Calculated properties

formula & space group & system & method & remark & result \\
\hline
zinc blende Al0.67Sc0.33N with La on 8.33% of the cation sites & - & stress-free, one quasi-random Al28Sc16La4N48 cell & DFT (LDA) & the same calculation in HSE06 missed its lab check & computed energy band gap (counting any defect levels) 2.26 eV \\
clean (110)-oriented InP surface & - & surface P atom (bonded to 3 In, and to Hf of the adsorbate; 0.3 Å below the adsorbate-free surface's top heavy atom) beside the adsorbed product of the step Hf(NMe2)4 → Hf(NMe2)3* + NMe2*, coverage 0.68 × 10¹⁴ cm⁻² & HSE06 ΔSCF on r²SCAN+rVV10 geometries & its lab check passed, but had no case like this; the product may have lower forms & phosphorus 2p3/2 ionisation energy referred to the adsorbate-free surface's vacuum level after calibration against a single measured line 133.37 eV; P 2p3/2 BE shift from the substrate signal 0.03 eV \\
β-Si$_3$N$_4$(0001) surface with OH and NH densities of 6.0 and 6.0 nm⁻², respectively & - & bis(dimethylamino)dimethylsilane adsorbed, 1.50 nm² periodic slab model & transition-state theory on rev-vdW-DF2//r²SCAN+rVV10 & not checked against measurements; the slab has a lower form & Arrhenius E$_{des}$ for intact molecular desorption at 250 °C 0.84 eV; log10 of the molecular desorption rate constant in s⁻¹ at 150 °C 8.2; log10 of the molecular desorption rate constant in s⁻¹ at 250 °C 10.1; log10 of the molecular desorption rate constant in s⁻¹ at 350 °C 11.4; log10 of the molecular desorption rate constant in s⁻¹ at 450 °C 12.3 \\
amorphous InGaZnO$_4$ with a low mass density of 4.75 g cm⁻³ & - & O atom (bonded to 2 In and 2 Zn; 3.17 Å from the defect) at an O vacancy holding one H (charge +1; as H on metal; the missing O was bonded to 1 In, 1 Ga and 1 Zn; nearest metals In at 2.0 Å, Zn at 2.0 Å, Ga at 3.4 Å, In at 3.6 Å and Zn at 4.1 Å) & DFT-r2SCAN & such values missed their lab check; a learned potential made the glass & ¹⁷O C_Q 1.47 MHz; electric field gradient asymmetry parameter 0.81 \\
the gas-phase ion-pair formation e⁻ + TiH4 → TiH3⁺ (rearranged) + H⁻ + e⁻ & - & - & r²SCAN-D4//ωB97X-D3(BJ) & not checked against measurements & thermodynamic threshold energy at 0 K 8.96 eV \\
elementary step AlH(CH$_3$)$_2$Cl* + Ti(CH$_3$)Cl$_2$* → Al(CH$_3$)$_2$Cl* + TiH(CH$_3$)Cl$_2$* on the Al-terminated (110) surface of γ-TiAl & - & - & harmonic transition-state theory on rev-vdW-DF2 & this method missed its lab check on barriers; the saddle is only one stage's, and another may be higher; the barrier may be far too high, as the path may not begin at the reactant's lowest pose; the path may not begin at the reactant's pose; DFT didn't follow the whole path & log10 of the reverse rate coefficient in s⁻¹ per surface site at 300 °C, for unit coverages of the reacting species 5.3 \\
a-SiO$_2$ slab with 4.1 surface OH per nm² & - & tricarbonyl(trimethylenemethane)ruthenium adsorbed on a full inhibitor layer of trimethoxy(phenyl)silane (bound by SiPh(OMe)3 + H* → SiC8H11O2* + CH4O; 2.1 per nm²), 1.45 nm² periodic slab model & transition-state theory on optB88-vdW//r²SCAN+rVV10 & not checked against measurements; one patch of a glass that a learned potential made; the slab has a lower form; with estimated vibrations & Arrhenius E$_{des}$ for intact molecular desorption at 250 °C 0.73 eV; log10 of the molecular desorption rate constant in s⁻¹ at 150 °C 8.8; log10 of the molecular desorption rate constant in s⁻¹ at 250 °C 10.5; log10 of the molecular desorption rate constant in s⁻¹ at 350 °C 11.6 \\
the aqueous cleavage of the Hf-O bond of Hf(OH)3-OTi(OH)3 (a cluster model of doped or mixed HfO2) by HF2⁻ & - & 3 further explicit waters, etchant at 1 mol/L, a path on which the metal first binds the new group & ωB97M-V/C-PCM//B3LYP-D4 & this method missed its lab check; the vibrations don't confirm a saddle; includes the metal's uptake of water; the metal may hold too few waters; forms with a further bridge, which can be much lower, were left out & ΔG of TS1 for Hf-F bond formation at 25 °C with respect to the separate reactants -25.6 kJ/mol \\
interfacial Zn in the Cu(111)/Ta-TaN(0001) coincidence interface (Ta-terminated TaN, WC structure type) & - & area per solute 0.66 nm², supercell with 4:3 surface cells, rotation angle 30°, in-plane strains in TaN of -0.6% and -0.6% & RPBE & the same calculation in r2SCAN missed its lab check; an idealized interface, with no sites tried inside the TaN; the conductor would break within itself first & change in ideal work of separation per segregant atom, Rice-Wang thermodynamic model, segregant on the TaN fracture surface (negative if embrittling) -0.45 eV \\
first transition state in the aqueous oxidation of the Si-H bond of SiH3-H by HO2⁻ & - & 3 further explicit waters, etchant at 1 mol/L, multistep oxidation; at this point: Si-O forms & ωB97M-V/SMD//B3LYP-D4 & - & bond order (Wiberg) of the Si–H linkage to the departing fragment 0.95; central Si atomic charge (IAO) 0.59 e; IAO atomic charge on the departing H atom -0.16 e; WBI of the forming Si–O bond 0.09 \\
amorphous In-Ga oxide (In:Ga = 1:2) & - & 13 O atoms (those within 4 Å of the defect) at an O vacancy (charge 0; the missing O was bonded to 1 In and 3 Ga; nearest metals In at 1.8 Å, Ga at 1.9 Å, Ga at 2.3 Å, Ga at 2.3 Å and Ga at 3.2 Å) & DFT-r2SCAN & not checked against measurements; a learned potential made the glass & initial-state contribution to the mean oxygen 1s binding-energy shift from the same atoms in the absence of the defect 0.05 eV \\
Yb(C$_5$H$_5$)$_3$ as a crystalline solid & - & crystal of discrete molecules, P212121, 4 f.u. per primitive cell & rev-vdW-DF2 & - & mass density 2.142 g/cm3; smallest unit cell dimension 7.854 Å; length of the second-longest crystallographic axis 8.161 Å; maximum cell length 17.818 Å; lowest zone-center optical phonon frequency 24 cm-1 \\
amorphous phase of In-Ga-Zn-O with 2:3:1 cation stoichiometry & - & Ga atom (with a share of the trapped electrons; neighbours O at 1.90, 1.93 and 1.98 Å; nearest metal Ga at 2.40 Å; 2.52 Å from the defect) at interstitial H (charge -1; as a hydroxyl; nearest metals Zn at 2.5 Å, Ga at 2.5 Å, Ga at 2.6 Å, Ga at 2.8 Å and Ga at 3.2 Å) & HSE06 ΔSCF on r²SCAN geometries & not checked against measurements; a learned potential made the glass; metals trap two of the electrons, and in HSE06 such forms are almost never as stable as charge +1; without the cell's charged background, about 0.2 eV higher per unit of positive charge & gallium 2p core-level binding energy minus its mean value in the film without defects -0.34 eV \\
charge-compensated Y-doped tetragonal Hf$_{0.5}$Zr$_{0.5}$O$_2$ (P42/nmc) with Y on 6.25% of cation sites and vacancies on 1.56% of O sites & - & epitaxially strained to the (001) plane of the polar phase at +1% biaxial strain, in its own lowest-energy orientation, single Hf$_{15}$Zr$_{15}$Y$_2$O$_{63}$ SQS & DFT (LDA) & the same calculation in r2SCAN+rVV10 missed its lab check; the tetragonal cell is distorted, and is tetragonal only on average & film energy relative to the polar orthorhombic phase (Pca2_1) film 26.9 meV per formula unit \\
bilayer of α-In2Se3-type In2S3 (fourfold side down) with its upper layer shifted 5/6 of the cell's long diagonal from AbBcA AcCbA stacking & - & sites lettered from the bottom, anions in capitals, AbBcA BaAcB is at 1/3 & r²SCAN+rVV10 & not checked against measurements; rough, as the gap is nearly or fully closed; a layer's own planes slip at some shifts, so it may keep its form only by symmetry & energy relative to AbBcA BaAcB stacking 54.03 meV per unit cell; interlayer separation measured between the facing planes of atoms 3.332 Å; electrostatic potential of the top vacuum region relative to the bottom one -3143.6 mV \\
interstitial N$_2$ molecule in a-InGaO with In:Ga = 1:5 & - & at a void-edge site hosting molecular N$_2$ at q = 0, neither N coordinated to a metal, E$_F$ = E$_C$, N$_2$ gas reference & DFT-r2SCAN & a learned potential made the glass; not checked against measurements; without dispersion; one site in one model & formation energy in charge state 0 1.16 eV \\
monoclinic HfO2 & P21/c & Ir on Hf's site, net spin 0 μB at charge +1 and 1 μB at charge 0 & HISS & the spin is unsure; a lower electronic state was found; such barriers missed their lab check, and real ones can be far lower & Marcus barrier for electron capture in charge state +1 1.48 eV \\
amorphous phase of In-Ga-Zn-O with 10:1:1 cation stoichiometry & - & Ga atom (bonded to 4 O; 3.92 Å from the defect) at an O vacancy (charge +2; the missing O was bonded to 3 In; nearest metals In at 2.3 Å, In at 2.5 Å, In at 3.0 Å, In at 3.2 Å and In at 3.5 Å) & HSE06 on r²SCAN geometries & such values missed their lab check; a learned potential made the glass; the sign means little, as η is near 1 & C_Q(⁷¹Ga) -11.9 MHz \\
bare Ru(0001) as against amorphous HfO$_2$ with 6.7 × 10¹⁴ OH/cm² & - & initial uptake of tetrakis(dimethylamido)hafnium after the inhibitor butylamine (100 Pa; a layer with a one-molecule gap in each cell wherever it stays), under 10 Pa of precursor & transition-state theory on optB88-vdW//r²SCAN+rVV10 (no better than guessing on published processes) & r2SCAN+rVV10 missed its lab check on sticking probabilities; first steps on ideal surfaces, not a film's selectivity; one patch of a glass that a learned potential made; this approach missed its lab check on selectivity & log10 of the uptake rate ratio of Ru(0001) to HfO$_2$ at 150 °C 0.0 \\
Mo & Im-3m & free-standing 1.37 nm thick (111) film, 15 atomic layers, 300 K, current along [1-21] & PBEsol + non-self-consistent spin-orbit coupling on rescaled r²SCAN geometries & not checked against measurements & G$_{ball}$/W 8.83 G₀/nm; conductance per unit cross-section in the ballistic limit 0.505 ×10¹⁵ S/m²; ballistic conductance per unit area normalised by its bulk value 0.399; conductivity normalised by its bulk value at the same constant τ 0.134 \\
reaction Ir(acac)(CO)2(g) + 9/2 O2(g) → Ir(s) + 6 CO2(g) + CO(g) + 7/2 H2(g) & - & acac: acetylacetonate & r²SCAN+rVV10//rev-vdW-DF2 & this method missed its lab check, putting depositions too far uphill & reaction energy (electronic) -16.34 eV; Δ$_r$G at 200 °C, p$_i$ = 1 bar for every gas -19.78 eV; Δ$_r$G at 300 °C, p$_i$ = 1 bar for every gas -20.37 eV; Δ$_r$G at 400 °C, p$_i$ = 1 bar for every gas -20.96 eV \\
SiH$_2$ surface species on C54-TiSi$_2$(131) with Si and Ti in the outermost layer (axis lengths a < b < c) & - & - & RPBE//rev-vdW-DF2 & the same calculation in rev-vdW-DF2 missed its lab check & formation energy relative to SiH$_4$(g) and H$_2$(g) -0.84 eV \\
the gas-phase dissociative electron attachment e⁻ + WF → W + F⁻ & - & - & CCSD(T)//ωB97X-D3(BJ) & not checked against measurements; a ground state's spin is unsure & thermodynamic threshold energy at 0 K 2.00 eV \\
bixbyite In2O3 & Ia-3 & interstitial Mo & DFT-HSE06 & a lower state may be missing; less sure for a partly filled d or f shell; the host's gap may be too narrow; this method missed its lab check & trap level E$_t$ − E$_v$ (5+/4+) 1.03 eV; trap depth E$_c$ − E$_t$ (5+/4+) 1.58 eV; trap level E$_t$ − E$_v$ (4+/3+) 1.45 eV; trap depth E$_c$ − E$_t$ (4+/3+) 1.16 eV \\